Calculated properties

## V4OF11 [P1, No. 1]
r2SCAN+U shifted to the HSE06 gap results
threshold energy for direct absorption of 1 per micrometer: 2.86 eV
calculated absorption onset relative to the band gap: 0.07 eV
threshold energy for direct absorption of 10 per micrometer: 3.02 eV
direct absorption coefficient at 589 nm: 0.00 per μm
maximum theoretical PV efficiency for a 0.5-micrometer-thick absorber (direct absorption only): 6.2 %